{"formula": "(101) surface of α-cristobalite SiO2 with a single-silanol density of 4.9 nm⁻²", "case": "etch step (*O)3Si(CH3) + Cl(g) → (*O)3Si(CH2•) + HCl(g) (Cl• taking H), supercell cross-section 1.63 nm²", "xc": "HSE06-D3(BJ)//r2SCAN+rVV10 with a CCSD(T) cluster correction", "remark": "this method missed its lab check on barriers; semilocal DFT tends to lower or remove radicals' barriers", "E(TS) − E(adsorbed reactants) [eV]": 0.04, "max(E_later − E_earlier) over all pairs of states on the reaction pathway, desorption included [eV]": 0.23}